With LC-ωPBE-D3(BJ)/SMD//B3LYP-D4, we obtain for HBr attack on an AlCl2(H2O)-AsH2 cluster representing AlAs with Al–As bond rupture in aqueous medium (direct mechanism with no adduct intermediate, 3 additional explicit waters, preformed etchant complex at 1 mol/L) (remark: this method missed its lab check; the change with temperature is unreliable; another path, with a much lower barrier, may be taken instead; the metal has fewer neighbors than in many solids, so may react far more easily than its film; the metal may hold too few waters; ωB97M-V's barriers on metals are below measured ones) a log10 of the Eyring rate per bond in s⁻¹ (80 °C, 1 mol/L of preassociated etchant) of 5.9.

With LC-ωPBE-D3(BJ)/SMD//B3LYP-D4, we obtain for Si-H bond cleavage in SiH(SiH3)F-H (Si cluster model) by aqueous F⁻ (1 M etchant, 3 more waters treated explicitly, associative channel) (remark: this method missed its lab check; the change with temperature is unreliable) a log10 of the Eyring rate per bond in s⁻¹ (80 °C, 1 mol/L of etchant) of -3.1.